First-principles data

| crystal | symmetry | case | experiment | functional | remark | result |
|---|---|---|---|---|---|---|
| Hf₂TaC₂N | P3m1 | (112̄0) surface, thickness t = 6.4 Å | - | optB88-vdW | - | work function 3.95 eV |
| intermetallic Sr₈PtBi₅ | I4̄ | neutral V_Sr (3-fold site), supercell of 28 atoms | - | DFT-HSE06 | - | density of states within about 0.4 eV of the Fermi level 0.147 states/eV per atom |
| strontium copper selenide (SrCu₂Se₂) | P3̄m1 | (101̄1) surface, thickness t = 9.5 Å | - | DFT-HSE06 | - | surface energy 0.22 J/m2 |
| zinc aluminum tin nitride (ZnAl₂SnN₄) | Pm | neutral V_Sn, supercell of 32 atoms | - | r2SCAN+D3(BJ)-ATM | - | net spin moment of the cell 4 μB; largest spin moment on one atom 0.880 μB |
| Ti5C3P2 | R-3m | neutral P-on-C antisite (site 2 of 2), 40-atom cell, from the pure elements | - | DFT-r2SCAN | - | formation energy 0.69 eV |
| Ti₂Ir₂NiCuGa₂ | P4̄m2 | neutral Ti_Cu, supercell of 32 atoms | - | DFT-PBEsol | - | density of states within about 0.4 eV of the Fermi level 0.729 states/eV per atom |
| YScSb2 | - | (001) film, about 8 Å thick ({110} on the underlying cubic axes), with As for the outermost Sb | - | rMS-RPBEl | - | ionization energy 3.54 eV |
| 9R-BaSiO₃ | - | - | BaSiO3 (P212121): formation enthalpy = -388.7 kcal/mol, or -3.371 eV/atom (298 K) | revTPSS | doubtful: it includes the strain energy of another functional's geometry | formation energy -2.86 eV/atom |
| intermetallic TiAgZn₆ | P4/mmm | Mg_Ti, 1 out of 4 | - | PET-MAD-S 1.6 (machine-learned potential) | - | substitution energy 0.98 eV |
| intermetallic OsGa₂ | Fddd | (001) surface, thickness t = 6.5 Å | - | BLYP | - | work function 4.06 eV |
| magnesium scandium oxide (MgSc₂O) | R3m | - | - | MACE-MPA-0 (machine-learned potential) | - | shear modulus (Hill average) 34.37 GPa; Young's modulus (Hill average) 90.36 GPa; elastic constant C11 167.4 GPa; elastic constant C12 73.61 GPa; elastic constant C13 32.80 GPa; elastic constant C33 132.2 GPa |
| scandium aluminum nitride (Sc₆Al₂N) | Fm3̄m | Ga_Al, 1 out of 8 | - | r2SCAN+rVV10 | - | density of states within about 0.4 eV of the Fermi level 0.821 states/eV per atom |
| delafossite ScAgO2 | R-3m | (11-20) surface, 4.8 Å film | - | optB88-vdW | - | theoretical smallest direct gap 2.522 eV |
| Cu2ZnSnS4 | I-42m | Hf substituting for Cu, 1 in 10 | - | DFT-HSE06 | - | theoretical gap between filled and empty levels 0.000 eV |
| Ga₃N₂P | C2 | (100) surface, thickness t = 10.1 Å | - | DFT-HSE06 | - | electron affinity 4.02 eV |
| barium vanadium oxide (Ba₅V₅O₁₄) | P3̄m1 | - | - | DFT (LDA) | doubtful: it includes the strain energy of another functional's geometry | formation energy -3.21 eV/atom |